Computed values

AsH3 on bare low-quartz SiO2(0001) with siloxane bridges, molecular adsorption, coverage 0.70 nm⁻² by ωB97M-V//r²SCAN+rVV10 (remark: not checked against measurements) → adsorption energy, negative when adsorption is favourable -0.19 eV
EtSH adsorbed on hydroxylated wurtzite ZnO(10-10), with 3.0 terminal OH, 3.0 bridging OH and 3.0 H2O per nm², molecular adsorption, coverage 0.75 nm⁻² by r²SCAN+rVV10 (remark: at best metastable, as a reacted form is lower in r2SCAN+rVV10) → shortest S-H···O hydrogen bond length, from adsorbate H to acceptor O 2.28 Å
Si-terminated fluorite CoSi2(111) / CsCl-type IrAl(110) junction, listed from the bottom up, strained by up to 2.3%, each crystal's close-packed rows turned from the last one's by 9° by PBEsol + Landauer transport (remark: the same calculation in r2SCAN missed its lab check on sharp joins of pure metals; an idealized interface) → area-specific resistance 5.05 fΩ m², mode-averaged reflection probability of electrons injected from the bottom CoSi2 electrode 83.0 %, mean backscattering probability for electrons from the upper IrAl 57.8 %, Landauer conductance divided by cross-sectional area 0.1393 ×10¹⁵ S/m²
β-Si3N4(0001) slab terminated by 6.0 NH2 and 6.0 NH per square nanometer of surface, surface N atom (bonded to 2 H and Si; accepting an H bond from N; level with the surface's top heavy atom; one of 9 alike) by HSE06 ΔSCF on r²SCAN+rVV10 geometries (remark: its lab check passed, but had no case like this) → vacuum-referenced N 1s core-level binding energy calibrated against one experimental peak 402.16 eV, N 1s chemical shift referenced to the substrate's own N 1s line 1.73 eV
wurtzite-structure AlN with 8.33% of its cation sites occupied by Lu, (0001) layer under equibiaxial strain of 0%, one Al44Lu4N48 special quasi-random cell, domain-wall-free polarity inversion through the h-BN-like layered structure by PBEsol (remark: not checked against measurements) → energy barrier for polarization reversal 362.0 meV per formula unit, total energy change on polarization reversal with the dopant configuration frozen 0.2 meV per formula unit, spontaneous polarisation along c, taken as half the switched charge 127.1 μC cm⁻²
polar Pca2₁ ZrO2 with cation-site fractions of 3.12% Gd and 3.12% Ta, σ = 0, single SQS configuration, Zr30GdTaO64 by r²SCAN+rVV10 → mass density 6.251 g cm⁻³, effective polar-mode frequency 303 cm^-1
wurtzite GaN, (V(N) + O(N)) complex, minimum-energy configuration at every charge state by DD-r²SCAN (remark: the pair may not be bound; not checked against measurements) → relaxation volume for q = +2, EF at the VBM 0.3 Å3, V_rel (q = +2, EF = CBM) 12.4 Å3, change in formation energy per unit tensile biaxial strain in the (001) plane for charge state +2 with the Fermi level at the valence band maximum -64 meV/%, minimum ∂E_form/∂ε over orientations, uniaxial tension along [100] with lateral relaxation, charge state +2, Fermi level at Ev -31 meV/%, upper limit over orientations of the formation energy vs. tensile strain slope, uniaxial stress along [100], charge +2, Fermi energy at the valence band edge -6 meV/%
a-InGaZnO (In:Ga:Zn = 2:1:3), Zn atom (bonded to 4 O; 2.92 Å from the defect) at an O vacancy holding two H (charge +2; as one H on metal and a hydroxyl; the missing O was bonded to 1 In and 3 Zn; nearest metals Zn at 1.7 Å, Zn at 2.2 Å, Zn at 2.2 Å, In at 2.5 Å and Zn at 3.0 Å) by r2SCAN (remark: not checked against measurements; a learned potential made the glass; without the cell's charged background, about 0.2 eV higher per unit of positive charge; with the core hole its sign may differ) → ΔEB(Zn 1s, initial state) with respect to the pristine-film Zn average 0.56 eV, initial-state contribution to the Zn 1s binding energy shift, referenced to the same atom with no defect present 0.04 eV
cyclic C(C(CH3)2)CHCHC(CH2)CHCH adsorbed on Ru(0001) by detailed balance with unit sticking on RPBE//rev-vdW-DF2 (remark: the same calculation in rev-vdW-DF2 missed its lab check on binding energies) → desorption rate constant at 200 °C, log10(k/s⁻¹) 3.5, desorption rate constant at 300 °C, log10(k/s⁻¹) 6.5, desorption rate constant at 400 °C, log10(k/s⁻¹) 8.5
rock salt-type Al0.67Sc0.33N:Y (12.5% of cations), σ = 0, single SQS configuration, Al26Sc16Y6N48 by HSE06 on r²SCAN+rVV10 geometries (remark: not checked against measurements) → VBM position with the wurtzite VBM as zero, anion-aligned 1.10 eV, conduction-band offset relative to the wurtzite phase, aligned at the anions -1.16 eV
a 5-layer stack of WSe2 in AbA BaB AcA CbC BcB stacking, sites lettered from the bottom, anions in capitals by optB86b-vdW (remark: not checked against measurements) → a (fixed at the monolayer value) 3.297 Å, interlayer adhesion energy per interface 25.13 meV Å⁻², Δφ (electrostatic potential in vacuum, above minus below) -101.6 mV, out-of-plane polarization P_2D (positive upward) -0.900 pC/m
the aqueous cleavage of the Si-N bond of Si(NHSiH3)3-NH2 (a cluster model of silicon nitride) by HF2⁻, 3 further explicit waters, etchant at 1 mol/L, associative path by ωB97M-V/C-PCM//B3LYP-D4 (remark: this method missed its lab check; ωB97M-V's Si-N barriers are far below those from measured etch rates) → Gibbs energy of activation at 25 °C taken as the largest increase from the reactants or any preceding minimum 50.7 kJ mol⁻¹, lg(k/s⁻¹) per bond from Eyring theory at 25 °C and c(etchant) = 1 mol/L 3.9
Cu3Au-type InMg3, crystal structure from r2SCAN by r²SCAN + SOC → areal ballistic conductance for transport normal to the (001) plane 0.751 ×10¹⁵ S/m², areal ballistic conductance for transport normal to the (110) plane 0.769 ×10¹⁵ S/m², areal ballistic conductance for transport normal to the (111) plane 0.763 ×10¹⁵ S/m²
bare α-Al2O3(0001), surface O atom (bonded to H and 3 Al; donating an H bond to O; 0.1 Å below the adsorbate-free surface's top heavy atom) beside reacted HCOOH (split into CHO2 (on Al) and H (on O)), coverage 0.73 per nm² by HSE06 ΔSCF on r²SCAN+rVV10 geometries (remark: other products may be lower) → O 1s core ionization energy (relative to the vacuum level of the surface with no adsorbate, calibrated using one experimental peak) 537.13 eV, O 1s chemical shift referenced to the substrate's own O 1s line 1.90 eV
initially bare Si0.5Ge0.5(100), with buckled dimers (p(2×2)), after adsorbing 16.3 F per nm², removal of one surface atom as GeF(g), 1.23 nm² supercell by r²SCAN+rVV10 (remark: not checked against measurements; a rebuilt layer, which a real surface needn't reach; an upper bound; one random arrangement of the alloy) → energy of removal at the most favourable site found, using surface ligands where any are needed 3.36 eV
pristine (100) surface of TiN, reaction MoO2Cl2 → MoO2Cl2* (between the inhibitors) at a full inhibitor layer of 1-hexyne (bound by BuCCH → C6H9* + ½ H2; 5.6 per nm²), less one molecule per cell,, in-plane cell area 1.78 nm², pressure of the gas 10 Pa by transition-state theory on r²SCAN+rVV10 (remark: not checked against measurements; from a constrained structure, not a true saddle; the top may be a constrained point on the way into the layer; with estimated vibrations) → Arrhenius Ea of the reaction from the adsorbed state at 400 °C 0.30 eV, lg(A/s⁻¹) for the forward reaction of the adsorbed reactant, T = 400 °C 12.2, decadic logarithm of the rate coefficient in s⁻¹ for reaction out of the adsorbed state at 400 °C 9.9, log10 kr (reverse reaction, kr in s⁻¹) at 400 °C -18.0, log10 of the probability of reaction per gas-surface collision at 400 °C -2.5
O interstitial in an amorphous In-Ga mixed oxide (In:Ga = 3:1 by moles of metal), peroxide dumbbell when relaxed at charge 0, O–In bonds of 2.09/2.23 Å at one end and 2.20/2.22 Å at the other, εF at CBM, vs. ½O2 by r2SCAN (remark: a learned potential made the glass; not checked against measurements, and a related check on crystals missed; one site in one model) → charged-state formation energy (q = 0) 0.88 eV, charged-state formation energy (q = -2) 0.09 eV
cubic BAs [F-43m], Ga on B's site, neutral, 1e20 defects/cm³ by HSE06 (partly with r²SCAN force constants) + T-matrix and Boltzmann transport (remark: the same calculation in r2SCAN missed its lab check) → lattice thermal conductivity at 300 K with a boundary scattering length of 20 nm 19.4 W/mK, lattice thermal conductivity at 300 K with a boundary scattering length of 100 nm 53.3 W/mK, lattice thermal conductivity at 300 K with a boundary scattering length of 1000 nm 110 W/mK
MgO [Fm-3m], point defect Ni(Mg), charge state +2, free-carrier scattering neglected, defect concentration 1 × 10²⁰ cm⁻³ by r²SCAN + T-matrix and Boltzmann transport (remark: this method missed its lab check on dopants that give free carriers; the defect's scattering is probably a little low) → lattice thermal conductivity at 300 K with defect scattering from force-constant changes only 45.4 W/mK
Cd-doped, O-deficient tetragonal Hf0.5Zr0.5O2 (P42/nmc) with Cd on 3.12% of cation sites and compensating vacancies on 1.56% of O sites, σ = 0, single SQS configuration, Zr16Hf15CdO63 by r²SCAN+rVV10 → CN_eff(Cd) 6.3, mean Cd bond length 2.297 Å, CN_eff(Hf) 6.6, mean Hf bond length 2.135 Å, CN_eff(Zr) 6.7, mean Zr bond length 2.155 Å
non-crystalline InGaZnO4, Zn atom (bonded to 5 O; 2.42 Å from the defect) at an O vacancy (charge +2; the missing O was bonded to 1 In and 3 Zn; nearest metals Zn at 2.0 Å, In at 2.2 Å, Zn at 2.4 Å, Zn at 2.7 Å and Zn at 3.3 Å) by LAK on r²SCAN geometries (remark: such values missed their lab check; a learned potential made the glass; includes a lasting rearrangement of the glass) → ⁶⁷Zn quadrupole coupling constant (C_Q) -22.9 MHz
a-InGaZnO (In:Ga:Zn = 3:1:2), O atom (neighbours Ga at 1.82 Å (which has 4 O), Zn at 1.92 Å (4 O), Zn at 1.94 Å (3 O); 3.19 Å from the defect) at interstitial H (charge -1; as H on metal; nearest metals Zn at 1.6 Å, In at 2.1 Å, Zn at 2.6 Å, Zn at 2.7 Å and Zn at 3.1 Å) by LAK ΔSCF on r²SCAN geometries (remark: not checked against measurements; a learned potential made the glass; usually not the lowest form at this charge; without the cell's charged background, about 0.2 eV higher per unit of positive charge) → oxygen 1s core-level binding energy minus its mean value in the film without defects 0.06 eV
gas-phase dissociative electron attachment e⁻ + SiMe3(NCO) → SiMe2(NCO)⁻ + CH3 by B2GP-PLYP-D3(BJ)//ωB97X-D3(BJ) (remark: not checked against measurements) → thermochemical threshold at 0 K 2.44 eV
monoclinic ZrO2, point defect V(Zr), spin magnetic moments of 0 and 1 μB in charge states -2 and -3, respectively, metastable in charge state -2 by DD-r²SCAN (remark: one charge is never the lowest (negative U); a lower electronic state was found; one vibration describes it poorly; the carrier changes its orbital on the way; from an extrapolated curve; such barriers missed their lab check, and real ones can be far lower) → classical barrier for electron capture at charge state -2 (configuration-coordinate diagram) 0.02 eV